Simulation summary

At the DFT-PBEsol level, Ca3ZnO4 in I4/mmm shows a min. optical phonon freq. at Γ (imag. as negative) of -131.9 cm⁻¹.
At the DFT-r2SCAN level, strontium orthogermanate in I4/mmm (+0.5% biaxial strain in the (001) plane) shows a min. optical phonon freq. at Γ (imag. as negative) of 129.9 cm⁻¹, a direction-averaged lattice contribution to the thermal conductivity at room temperature of 9.351 W m-1 K-1, a κ_L (⊥ c, 300 K) of 9.766 W m-1 K-1, a c-axis κ_lat at room temperature of 8.521 W m-1 K-1 and a lattice thermal conductivity (κ_xx + κ_yy + κ_zz)/3 at room temperature with one isotope per element of 9.402 W m-1 K-1.
At the DFT-r2SCAN level, CsRbLi4BiSb in Pmm2 shows an enthalpy of formation of -0.66 eV atom⁻¹.
At the PET-MAD-S 1.6 (machine-learned potential) level, MgCuGaSe3 in Cm shows a compression modulus of 57 GPa.
At the v2-sregTM level, PbZn3S2Te2 in R3m shows a calculated band gap of 0.00 eV.
At the DFT-PBEsol level, Sr4As in Pm-3m (on the lattice of Ba4As) (remark: doubtful: the average over energy may be far from the value at the Fermi level itself, and can even change the other way) shows a N(E) within ~0.2 eV of E_F of 1.299 states/eV per atom.
At the LDA (VWN) level, Ta2TiB6 in P6/mmm shows a N(E) within ~0.2 eV of E_F of 0.253 states/eV per atom.
According to DFT-r2SCAN, Si4S7O in P1 has a min. optical phonon freq. at Γ (imag. as negative) of 60.14 cm⁻¹.
At the PET-OMAD-S (machine-learned potential) level, Co2HfSi2 in I4/mmm (at 6 GPa) shows a Voigt–Reuss–Hill shear modulus of 112.7 GPa, a Young's modulus (Voigt–Reuss–Hill average) of 288.4 GPa, an elastic stiffness constant C11 of 326.2 GPa, an elastic stiffness constant C12 of 166.6 GPa, an elastic stiffness constant C13 of 153.2 GPa and an elastic stiffness constant C33 of 365.7 GPa.
According to DFT-PBEsol, V2Ir3Sn in P4/mmm has a volume per atom of 14.6 Å^3/atom.
At the PBEsol+DMFT level, V4CN in P-3m1 shows a long-time d-shell moment in the paramagnet (maximum over sites) of 0.146 μB, a maximum instantaneous local moment of a d shell of 1.815 μB and a quasiparticle mass renormalisation of 1.266.
At the PET-OMat-S (machine-learned potential) level, Zr2Co2Ag in Immm shows a volume per atom of 16.6 Å^3/atom.